gas-phase reaction CH3CH(CH3)CH3 → CH3CHCH3 + CH3 by a collision-limit estimate on ωB97M(2)//PBE0-D3(BJ) with Lindemann falloff (remark: not checked against measurements) → upper bound on the rate constant as log10(k/s⁻¹), 300 °C, 100 Pa N2 -14.2
gas-phase reaction Sc(N(CH3)2)3 → ScH(N(CH3)2)2 + CH3NCH2 by transition-state theory on CCSD(T)//PBE0-D3(BJ) with Lindemann falloff (remark: the same calculation in ωB97M-V missed its lab check on main-group rates; the saddle lies below the separated products) → upper bound on the rate constant as log10(k/s⁻¹), 300 °C, 100 Pa N2 1.2
gas-phase reaction Ir(MeCp)(chd) → Ir(chd) + MeCp, chd: 1,3-cyclohexadiene by a collision-limit estimate on ωB97M-V//PBE0-D3(BJ) with Lindemann falloff (remark: not checked against measurements) → upper bound on the rate constant as log10(k/s⁻¹), 300 °C, 100 Pa N2 -26.9
the gas-phase reaction CH3N(CH3)CHCH2 → CH3N(CH2)CHCH2 + H by a collision-limit estimate on CCSD(T)//PBE0-D3(BJ) with Lindemann falloff (remark: not checked against measurements) → upper bound on the rate constant as log10(k/s⁻¹), 300 °C, 100 Pa N2 -17.8